Calculated properties

[LAK on r2SCAN geometries] a-InGaZnO4 obtained at a quenching rate of 270 K ps⁻¹, In atom (neighbours O at 2.02, 2.09, 2.13, 2.24, 2.30 and 2.46 Å; nearest metal Ga at 2.98 Å; 3.12 Å from the defect) at interstitial H (charge 0; as H on metal; nearest metals Zn at 1.8 Å, Ga at 2.0 Å, Zn at 2.7 Å, In at 3.1 Å and Ga at 3.1 Å) (remark: a learned potential made the glass; the structure isn't a minimum in HSE06; the isotropic part lacks core polarization; this form is never the stable one in HSE06): isotropic hyperfine constant A_iso of ¹¹⁵In = -34.7 MHz, smallest-magnitude eigenvalue of the In-115 hyperfine matrix = -33.8 MHz, ¹¹⁵In hyperfine interaction along the principal axis of second-strongest coupling = -34.0 MHz, ¹¹⁵In hyperfine coupling tensor principal component (largest in magnitude) = -36.1 MHz